Simulation summary

- gas-phase dissociation AlMe2F⁻ → AlMe2⁻ + F: ωB97M-V//ωB97X-D3(BJ) (remark: not checked against measurements; the ion is at best metastable) dissociation energy at 0 K 6.01 eV
- amorphous HfO2 surface bearing 6.7 OH groups per nm², 1-hexene adsorbed, surface cell area 1.19 nm²: r2SCAN+rVV10 (remark: not checked against measurements; one patch of a glass that a learned potential made) non-dissociative adsorption energy (negative if bound) -0.88 eV
- amorphous Ga2O3, O atom (bonded to 4 Ga; 2.65 Å from the defect) at an O vacancy holding one H (charge -1; as H on metal; the missing O was bonded to 3 Ga; nearest metals Ga at 1.7 Å, Ga at 1.9 Å, Ga at 2.2 Å, Ga at 2.7 Å and Ga at 3.2 Å): HSE06 on r2SCAN geometries (remark: such values missed their lab check; a learned potential made the glass; metals trap two of the electrons, and in HSE06 such forms are almost never as stable as charge +1) ¹⁷O NMR quadrupolar coupling parameter C_Q 3.23 MHz
- graphite(0001), one impact of a neutral 5 eV Ar atom, incident at 45° from the normal, on a line that passes 1.26 Å from C at the top and 0.43 Å from C at the top, slab at 0 K, depths below the host's highest atom, negative above it: r2SCAN molecular dynamics (remark: one trajectory, not a mean) projectile d_NN (t = 1.3 fs) 3.49 Å, projectile d_NN (t = 15.6 fs) 3.01 Å, projectile d_NN (t = 28.6 fs) 2.57 Å, projectile d_NN (t = 44.2 fs) 2.31 Å, projectile d_NN (t = 62.4 fs) 2.54 Å, projectile d_NN (t = 80.6 fs) 2.82 Å
- amorphous InGaZnO_x (In/Ga/Zn molar ratio 1/1/2), Zn atom (bonded to 4 O; 2.96 Å from the defect) at an O vacancy holding two H (charge 0; as two H on metals; the missing O was bonded to 2 In and 2 Zn; nearest metals Zn at 2.1 Å, Zn at 2.2 Å, In at 2.2 Å, In at 2.5 Å and Zn at 3.5 Å): HSE06 on r2SCAN geometries (remark: such values missed their lab check; a learned potential made the glass) ⁶⁷Zn NMR quadrupolar coupling parameter C_Q 23.4 MHz
- amorphous SiO2 surface bearing 4.1 OH groups per nm², HfCl4 adsorbed on a full inhibitor layer of tris(dimethylamino)(methyl)silane (bound by SiMe(NMe2)3 + H* → SiC5H15N2* + C2H7N; 1.4 per nm²), less one molecule per cell,, 1.45 nm² periodic slab, gas held at 10 Pa: transition-state theory on r2SCAN+rVV10 (remark: not checked against measurements; one patch of a glass that a learned potential made; the slab has a lower form; with estimated vibrations) log10 θ_mol,eq (fractional, non-reactive) at 250 °C -0.2
- amorphous InGaZnO4, O atom (neighbours Zn at 1.94 Å (which has 4 O), Zn at 1.95 Å (4 O), In at 2.11 Å (5 O), Zn at 2.33 Å (5 O)), defect-free, melt-quenched sample 1, broadened by 1 eV, energy scale aligned to the experimental peak of ZnO: r2SCAN with half a core hole (remark: not checked against measurements; a learned potential made the glass) cross section at the 1st of 3 maxima in the O K-edge NEXAFS spectrum 1.31 Mb, σ_abs at O K-edge peak 2 of 3 0.55 Mb, O K-edge NEXAFS cross section at the 3rd of 3 maxima 0.44 Mb
- tantalum metal (Ta) (space group Im-3m, #229), free-standing [110] NW (diameter 1.33 nm), 36 atoms per unit cell, T = 300 K, transport along the wire axis: RPBE on rescaled r2SCAN geometries (remark: not checked against measurements; functionals differ widely on its moments; the k-mesh may miscount a channel) conductance in the ballistic limit 10.5 G₀, area-normalized ballistic conductance 0.574 ×10¹⁵ S/m², ratio of ballistic conductance per cross-sectional area to that of the bulk 0.341, σ/σ_bulk (same constant τ) 0.124, percentage of ballistic conductance carried by majority-spin electrons 49 %